{"compound": "CaNiZnSi2", "space_group": "I-4m2", "system": "pair: Ni Zn", "method": "PET-OMATPES, in a cluster expansion on structures that the potential relaxed and DFT didn't", "antisite fraction at 1000 K from an MLIP-based cluster expansion [%]": 50, "ordering energy from an MLIP-based cluster expansion [meV/atom]": -23}